Calculated properties

We ran DFT-PBE on VHf7Si8 (space group Pmmm) and found that its N(E) within ~0.4 eV of EF is 0.555 states/eV per atom. When ordered Hf0.5Ti0.5Mo0.5W0.5O4 (space group Pmmm, no. 47) (-1% (100) biaxial strain) is calculated with DFT-PBE (remark: doubtful: the average over energy may be far from the value at the Fermi level itself, and can even change the other way), the N(E) within ~0.4 eV of EF is 0.484 states/eV per atom. We ran DFT-PBEsol on MgZn2-type HfAl2 (+1.6% biaxial strain in (0001), no Poisson relaxation) and found that its N(E) within ~0.4 eV of EF is 0.379 states/eV per atom, its E_strain is 8.130 meV per atom and its half-trace of the in-plane stress tensor (compression negative) is 4.695 GPa. We ran DFT-PBE on Mo4Cr4CN7 (space group P3m1) (-2% biaxial strain in the (0001) plane) (remark: doubtful) and found that its N(E) within ~0.4 eV of EF is 0.536 states/eV per atom, its E_strain is 16.25 meV per atom and its half-trace of the in-plane stress tensor (compression negative) is -14.75 GPa.